DFT results

- O₇P₂V (space group #2): r²SCAN+U shear modulus of elasticity 40.7 GPa, elastic modulus 93.5 GPa, Poisson's coefficient ν 0.15, ρ 2.97 g/cm^3, B 40.7 GPa, universal anisotropy factor AU 1.5
- TaPd12In3 (space group P4/mmm): r2SCAN unscreened free-carrier plasma energy ħω_p 3.45 eV, minimum principal-axis bare plasma energy ħω_p,min 2.24 eV, plasmonic figure of merit −ε′/ε″ at 633 nm 0.32, solar absorptance αs (opaque) 38 %, visible transmittance T_vis at a film thickness of 10 nm 17 %, hyperbolic bandwidth 0.00 eV